DFT results

compound; space group; case; method; remark; substitution energy E_sub [eV]
Ag1 As3 Sn2; Cc; C incorporated on the As sublattice (site 1 of 3), 1 in 18; HSE06; doubtful: it includes the strain energy of another functional's geometry; 3.1
Te1 Zn1; P6422; Au incorporated on the Zn sublattice, 1 in 12; SevenNet-0+D3(BJ) (machine-learned potential); -; 0.4
C1 S1 V2; R-3m; P incorporated on the S sublattice, 1 in 7; PET-OMAD-S (machine-learned potential); -; 0.7
AlB2-type ZrB2; -; Au incorporated on the Zr sublattice, 1 in 8; OFR2; -; 6.3
Mn1 Ni5 P1; P4/mmm; Cu incorporated on the Ni sublattice (11-fold site), 1 in 20; SevenNet-l3i5 (machine-learned potential); -; 0.5
Nb14VSn; P4/mmm; Zr substituting for Nb (site 3 of 5), 1 in 28; r2SCAN; -; 0.3
Ga1 In1 S1 Se1; C2/m; P incorporated on the S sublattice, 1 in 6; HSE06+D3(BJ); doubtful: it relaxed to a cell whose proportions differ from the given one's by over 8%; 2.3
fluorite-type PtAl2; Fm-3m; Sn incorporated on the Pt sublattice, 1 in 16; PET-OMat-S (machine-learned potential); -; 2.9